DFT results

Ga$_{4}$Sb$_{3}$Bi (Pmm2, #25) / DFT (r2SCAN) / cell volume per atom 29.6 Å³/atom